Simulation summary

InGaZnO4 (amorphous, quench rate = 3 K/ps), Ga atom (bonded to 4 O; 3.60 Å from the defect) at an O vacancy holding one H (charge -1; as H on metal; the missing O was bonded to 1 In and 2 Ga; nearest metals Ga at 1.6 Å, In at 1.6 Å, Ga at 2.2 Å, In at 3.1 Å and Ga at 3.6 Å) | DFT-r2SCAN (remark: not checked against measurements; a learned potential made the glass; metals trap two of the electrons, and in HSE06 such forms are almost never as stable as charge +1; without the cell's charged background, about 0.2 eV higher per unit of positive charge; with the core hole its sign may differ) | initial-state chemical shift of the Ga 1s binding energy from its mean in the defect-free film: -0.13 eV | Ga 1s binding energy shift in the initial-state approximation, relative to the same atom without the defect: -0.12 eV
the gas-phase ion-pair formation e⁻ + NbO(NH2) → NbO⁺ + NH2⁻ + e⁻ | CCSD(T)//ωB97X-D3(BJ) (remark: not checked against measurements; some of this molecule's thresholds have a large triples correction) | thermochemical threshold Eth(0 K): 10.09 eV
diamond cubic Si in Fd-3m, As on Si's site next to interstitial Si, in its lowest form at each charge | DFT-HSE06 | lowest eigenvalue of the elastic dipole tensor in charge state +1, with the Fermi level at the VBM (positive for lattice expansion): 5.7 eV | middle of the three eigenvalues of the elastic dipole P, charge state q = +1, Fermi level pinned at the VBM, P > 0 for expansion: 7.8 eV | maximum principal elastic dipole, charge +1, EF − E_VBM = 0 (positive for expansion): 17.7 eV
dissociation of [VO2Cl(H2O)3] into [VO2Cl(OH)]⁻, H⁺ and 2 H2O in water | ωB97M-V/SMD//B3LYP-D4 with 12 explicit outer waters plus a DLPNO-CCSD(T) correction found without them (remark: the same calculation in ωB97M-V/SMD missed its lab check; the method's mean absolute error on like measurements is 1.9 log units; a large T1 diagnostic) | −log Ka at 25 °C: 2.1
clean TiN(100), surface Ti atom (bonded to 5 N, and to Co of the adsorbate; 0.1 Å below the adsorbate-free surface's top heavy atom) beside intact adsorbed CoCp(CO)2, adsorption density 0.86 nm⁻² | RPBE ΔSCF on r2SCAN+rVV10 geometries (remark: its lab check passed, but had no case like this; partly dissociated, with a bond stretched by over 18%; its calibration, in a metal, may not carry over) | Ti 2p3/2 binding energy (referenced to the Fermi level, calibrated to one measured line): 454.90 eV
splitting of surface-bound SiI4 into surface-bound SiI3 and one iodine adatom on the silicon/titanium-terminated (131) face of C54 TiSi2 (a-axis shortest, c-axis longest) | harmonic transition-state theory on rev-vdW-DF2 (remark: this method missed its lab check on barriers; it probably has a faster way to split; no saddle, as the path falls straight to the products; a reactant or product has no intact minimum) | log₁₀(k_−1/s⁻¹), reverse step, per site with θ = 1 for each reacting adsorbate, T = 300 °C: 0.7
adsorbate-free Rh(111), C atom (in C4H9S; bonded to 2 H and 2 C; one of 2 alike) of reacted BuSH (split into C4H9S (on Rh) and H (on Rh)), adsorption density 1.01 nm⁻² | PBEsol ΔSCF on r2SCAN+rVV10 geometries (remark: its lab check passed, but had no case like this; other products may be lower) | C 1s binding energy (referenced to the Fermi level, calibrated to one measured line): 284.33 eV
In-Ga-O in the amorphous phase (In:Ga at. ratio 3:1), O atom (bonded to 1 In and 2 Ga at 1.81 to 2.24 Å), quenched structure 2, no defects | DFT-r2SCAN (remark: such values missed their lab check; a learned potential made the glass) | C_Q(¹⁷O): 5.66 MHz | quadrupolar asymmetry parameter ηQ: 0.23
monoclinic hafnium oxide, hydrogen–vacancy defect pair (H_i–V_Hf), charge state -3, C1 symmetry | RPBE at r2SCAN's lattice | H-O bond distance at the defect site: 1.000 angstrom | d(H···O) from the defect H to the closest acceptor it faces: 1.72 angstrom
near-interfacial (V_O + NH) defect in a-SiO2/a-InGaZnO4 heterostructure model 2, 1.3 Å deep in a-InGaZnO4, measured from interface 2 | DFT-r2SCAN (remark: one site in one model; a lower structure may be missing; includes a wider rearrangement of the stack; its depth differs with its charge; not checked against measurements) | NH-radical binding energy (bound if >0), q = +2 before and after binding: 1.63 eV
SrCu2Si2 in I4/mmm, (100) top surface, current in that plane and perpendicular to [010], single crystal with fully diffuse surfaces | r2SCAN + a Boltzmann size-effect model (remark: not checked against measurements; its bulk resistivity comes from a calculation that missed its lab check) | electrical resistivity at T = 295 K for a square cross-section interconnect line with 5 nm width: 24.7 μΩ·cm | electrical resistivity at T = 295 K for a square cross-section interconnect line with 10 nm width: 16.2 μΩ·cm | electrical resistivity at T = 295 K for a square cross-section interconnect line with 20 nm width: 11.8 μΩ·cm
clean molybdenum (110) surface, WF6 adsorbed, 1.12 nm² surface unit cell | RPBE//r2SCAN+rVV10 (remark: not checked against measurements; the adsorbed molecule has a nearly broken bond) | E_ads of the molecule (negative = bound): -0.58 eV